* LaZnPN [R3m]: GGA-PBEsol (remark: without LO-TO splitting) top optical phonon 493 cm⁻¹
* tetragonal RaAuSeF [P4/nmm]: DFT-LDA (remark: without LO-TO splitting) top optical phonon 255 cm⁻¹